Simulation summary

Ba₃Fe₂O₅Sc₂Si₂ [I4/mmm, #139] by r2SCAN → volume 17.5 Å³ per atom
Fe₇GaPt₄ [Pmmm, #47] by r2SCAN → volume 13.5 Å³ per atom